DFT results

* phenacite-type Ge3N4: HSE06 cell volume per atom 12.3 A^3/atom